First-principles data

CsSm(CO<sub>3</sub>)<sub>2</sub> [C2/c, no. 15], oxygen vacancy (VO), 8f lattice site located at 0.24, 0.47, 0.37 | r2SCAN with HSE06 band edges (remark: further charges may be stable; 4f levels left out) | (0/2+) charge transition level above the VBM: 2.70 eV | (0/2+) charge transition level below the CBM: 3.35 eV | (−/0) charge transition level above the VBM: 5.48 eV | (−/0) charge transition level below the CBM: 0.56 eV
alpha-tin monoxide [P4/nmm, no. 129], potassium-vacancy pair (KSn–VSn) | r²SCAN (remark: the host may rearrange around K_Sn–v_Sn(-1); at or just beyond a band edge in HSE06) | (3−/−) charge transition level above the VBM: -0.26 eV